* BeSiP2 (I-42d): r²SCAN+rVV10 surface energy γ of the (001) face with its energetically favored termination 1.403 J/m²
* rocksalt YN (Fm-3m): DFT-r2SCAN mass density 5.82 g/cm3, formation energy ΔEcp relative to the most competing phases -335 meV per atom, E_coh per atom 6.42 eV per atom; vs measured: density = 5.89 g/cm³ (X-ray density), cohesive energy = 1197 kJ/mol, or 6.203 eV per atom (heats of formation)
* Ag2HgSiTe4 (I-42m), (001) surface: r²SCAN+rVV10 (remark: about 0.5 eV more on a face of like energy) electron affinity Eea calculated with a semilocal XC functional 4.35 eV, semi-local DFT ionization potential (IP) 4.69 eV
* Ir2Ni3 (R-3m), no spin: DFT-r2SCAN mass density 15.23 g/cm3, E_coh per atom 5.57 eV per atom, DOS at the Fermi level 1.313 per eV per atom